r2SCAN predicts that the (110) face of tetragonal Zr3S (P4_2/n) has an E_vac − E_F of 3.13 eV.
r2SCAN gives the (211) surface of La2Cu2In (P4/mbm) an E_vac − E_F of 3.20 eV.
r2SCAN+rVV10 gives the (130) face of orthorhombic ZnNiSc (Cmcm) (spin polarization neglected) an E_vac − E_F of 3.83 eV.
r2SCAN predicts that the (20-1) face of monoclinic BeZr2Si (P2_1/m) has an E_vac − E_F of 3.55 eV.